HSE06 on r2SCAN geometries gives an H atom (of a hydroxyl; nearest O at 0.973 and 2.20 Å; its O has In at 2.12 Å (which has 5 O), Zn at 2.17 Å (5 O), In at 2.37 Å (6 O)) at interstitial H (charge +1; as a hydroxyl; nearest metals Ga at 2.6 Å, Zn at 2.7 Å, In at 2.7 Å, In at 3.0 Å and In at 3.0 Å) in amorphous InGaZnO4 generated with a cooling rate of 270 K/ps (remark: such values missed their lab check, which had only other elements; a learned potential made the glass; includes a lasting rearrangement of the glass) a C_Q(²H) of 0.274 MHz and a quadrupolar asymmetry parameter ηQ of 0.02.